The reaction Si-O + CH3OH → Si-OCH3 + H-O of one molecule with one Si-O bond in SiO2 glass (single typical site: bond length 1.62 Å, Si under attack with 4 O neighbors, departing O with 2 Si neighbors and a bond angle of 142°) was studied in r2SCAN+rVV10 (remark: this method missed its lab check on reaction energies; a learned potential made the glass), where its ΔE_rxn (vs. free molecule + empty glass, negative = favourable) equals 0.52 eV.